Calculated properties

Compound & System & Functional & Remark & F passivation (binding) energy vs. interstitial F at 5.8 Å depth in amorphous Al$_{2}$O$_{3}$, E$_{F}$ − E$_{V}$ = 0 in InP, positive if bound [eV] \\
\hline
F-decorated O vacancy near the Al$_{2}$O$_{3}$ interface on the In-terminated InP(001) surface & 0.1 Å into the amorphous Al2O3 from interface 1, the upper cation-terminated (001) face of InP against Al2O3 & r²SCAN & one site in one model; includes a wider rearrangement of the stack; a lower structure may be missing; not checked against measurements & 3.46 \\